First-principles data

| Formula | System | Functional | Remark | Result |
|---|---|---|---|---|
| vacancy-compensated Mg-doped HfO2 in the antipolar Pbca structure, 3.12% Mg on cation sites, 1.56% V_O on O sites | film constrained in plane to the (111) net of the polar phase, biaxially strained by +3%, own lowest-energy orientation, alloy modeled by one Hf31MgO63 SQS | HSE06 on r2SCAN+rVV10 geometries | not checked against measurements | computed energy gap (counting any defect levels) 5.60 eV |
| α-cristobalite SiO2(101) with 4.9 single silanols per nm² | N atom (in C6H19N3OTa; bonded to 2 C and Ta; N-C 1.45 to 1.46 Å, N-Ta 2.00 Å) of the adsorbed product of the step O-Ta(NMe2)4* + H2O → O-Ta(NMe2)3(OH)* + HNMe2 (earlier: Ta(NMe2)5 binds at O-H and loses NMe2 as HNMe2), coverage 0.61 per nm² | HSE06 ΔSCF on r2SCAN+rVV10 geometries | not checked against measurements; the product may have lower forms | core-level N 1s binding-energy shift (relative to N bonded to 2 C and Ta in gaseous Ta(NMe2)5, the mean over its unlike such atoms) 0.75 eV |
| amorphous-phase InGaZnO4 | In atom (bonded to 5 O; to 6 O without the defect; 2.53 Å from the defect) at an O vacancy (charge +2; the missing O was bonded to 2 In, 1 Ga and 1 Zn; nearest metals Zn at 2.5 Å, In at 2.5 Å, Ga at 2.7 Å, In at 2.8 Å and Zn at 3.1 Å) | r2SCAN | not checked against measurements; a learned potential made the glass; without the cell's charged background, about 0.2 eV higher per unit of positive charge; with the core hole its sign may differ | In 1s binding energy shift in the initial-state approximation, relative to the In mean in the pristine film 0.31 eV; initial-state In 1s core-level binding energy shift relative to the same atom in the defect-free structure 0.46 eV |
| the reaction Al(CH3)ClF* → Al(CH3)F* + Cl* on Al-terminated Al3Ti(110) | - | optB88-vdW//rev-vdW-DF2 | the same calculation in rev-vdW-DF2 missed its lab check; the top lies below the separated reactants or products | Ea from the adsorbed reactant 0.24 eV; apparent activation energy relative to the gas-phase reactant -1.57 eV |
| a free-standing (100) film of 7 cation layers cut from tetragonal (P42/nmc) HfO2 | indexed on a 3.6 × 3.6 × 5.2 Å cell, bare | HSE06 on r2SCAN+rVV10 geometries | not checked against measurements | surface energy per unit area (mean of both faces) 1.44 J m-2; E_rel (reference: bulk monoclinic P21/c) 625.9 meV per cation; E(parent bulk) − E(monoclinic P21/c bulk) 154.7 meV per cation; abs(E_vac(top face) − E_vac(bottom face)) 0.00 eV |
| elementary step CH3CH(CH3)NCH2* → CH3CH(CH3)NCH* + H* at the Al/Ni-terminated (110) surface of NiAl | - | harmonic transition-state theory on r2SCAN+rVV10//rev-vdW-DF2 | the same calculation in rev-vdW-DF2 missed its lab check on barriers | log10(kf/s⁻¹) at 200 °C 11.6; log10(kf/s⁻¹) at 300 °C 11.9; log10(kf/s⁻¹) at 400 °C 12.0; base-10 logarithm of the per-site reverse rate constant in s⁻¹ at 300 °C and unit coverages 7.3; log10 of the reactive sticking coefficient at 300 °C 0.0 |
| sinoite (Si2ON2) | Mg dopant on a Si site (Mg(Si)) | r2SCAN | the spin is unsure | unpaired-spin count for q = +4 0.0; unpaired-spin count for q = +2 0.0; unpaired-spin count for q = 0 2; unpaired-spin count for q = -1 1; unpaired-spin count for q = -2 0.0 |
| polar Pca2₁ HfO2 with cation-site Nb and anion-site N fractions of 6.25% and 3.12% respectively | 0 GPa, one Hf30Nb2O62N2 quasirandom supercell, spatially uniform +P to −P switching, tetragonal pathway | r2SCAN | the same calculation in r2SCAN+rVV10 missed its lab check; the tetragonal structure is distorted; real films switch at far lower fields | intrinsic coercive field from max. dE/dP along the path, forward switching 15.8 MV/cm; Ec,int from the path's maximum slope, backward direction 18.8 MV/cm |